DFT results

1. NbMo4Pt2Cu (space group P-4m2), neutral Mo-on-Nb antisite, 32-atom cell: DFT-r2SCAN mean outward shift of the defect site's first shell of neighbours -0.015 Å, largest shift of a host atom 0.026 Å
2. monoclinic Au5Cu4Ga2(100) slab (space group C2/m), d_slab = 8.6 Å: DFT-r2SCAN work function 4.60 eV
3. tetragonal Np2Pt2In(100) slab (space group P4/mbm), d_slab = 7.6 Å: vdW-DF2 (remark: not the ground state) density of states within about 0.2 eV of the Fermi level 1.306 states/eV per atom, spin polarisation near the Fermi level 51.02 %, largest spin moment on one atom 3.932 μB
4. triclinic Ag4In4Se5S3 (space group P1): MACE-MPA-0 (machine-learned potential) volume 27.8 Å³ per atom
5. Cs2NaMnH6 (space group P-3m1): DFT-HSE06 calculated gap between filled and empty levels 2.197 eV, largest spin moment on one atom 1.627 μB
6. rhombohedral Pt3TiNi2Al9 (space group R3): DFT (LDA) density of states within about 0.4 eV of the Fermi level 0.435 states/eV per atom, energy of mixing from PtNiAl3 and PtTiAl3 in the P3m1 structure 67.93 meV/atom
7. InGa6Sb7 (space group P1), neutral Sb vacancy (site 1 of 7), 28-atom cell: DFT-r2SCAN mean outward shift of the defect site's first shell of neighbours -0.309 Å, largest shift of a host atom 1.081 Å
8. orthorhombic TaW3(010) slab (space group Immm), d_slab = 9.0 Å: SOGGA work function 4.72 eV